Computed values

SmCoGe [Pnma, #62] by r²SCAN+DMFT at 600 K with a fixed double counting (remark: with mostly assumed scattering) => electronic thermal conductivity κe in the paramagnetic state at 600 K from DMFT 10.9 W/m·K
ReNi [P4/mmm, #123] by r²SCAN+DMFT at 600 K with a fixed double counting (remark: with mostly assumed scattering) => electronic thermal conductivity κe in the paramagnetic state at 600 K from DMFT 115.7 W/m·K
ThZr₂Co₉ [R3̄m, #166] by r²SCAN+DMFT at 600 K with a fixed double counting (remark: with mostly assumed scattering) => electronic thermal conductivity κe in the paramagnetic state at 600 K from DMFT 17.6 W/m·K
Tc₃Co [P6₃/mmc, #194] by r²SCAN+DMFT at 600 K with a fixed double counting (remark: with mostly assumed scattering) => electronic thermal conductivity κe in the paramagnetic state at 600 K from DMFT 86.8 W/m·K
YMn2B6 [Immm] by r²SCAN+DMFT at 600 K with a fixed double counting (remark: with mostly assumed scattering) => electronic thermal conductivity κe in the paramagnetic state at 600 K from DMFT 15.2 W/m·K
V₂Mn₃Al [Cmmm, #65] by r²SCAN+DMFT at 600 K with a fixed double counting (remark: with mostly assumed scattering) => electronic thermal conductivity κe in the paramagnetic state at 600 K from DMFT 10.4 W/m·K
MnFeSi2 [P21] by r²SCAN+DMFT at 600 K with a fixed double counting (remark: with mostly assumed scattering) => electronic thermal conductivity κe in the paramagnetic state at 600 K from DMFT 6.0 W/m·K
Zr₆FeGa₂ [P6̄2m, #189] by r²SCAN+DMFT at 600 K with a fixed double counting (remark: with mostly assumed scattering) => electronic thermal conductivity κe in the paramagnetic state at 600 K from DMFT 29.4 W/m·K
Ti2TcCo [Fm-3m] by r²SCAN+DMFT at 600 K with a fixed double counting (remark: with mostly assumed scattering) => electronic thermal conductivity κe in the paramagnetic state at 600 K from DMFT 33.1 W/m·K
Co2Si [Pnma] by r²SCAN+DMFT at 600 K with a fixed double counting (remark: with mostly assumed scattering) => electronic thermal conductivity κe in the paramagnetic state at 600 K from DMFT 15.9 W/m·K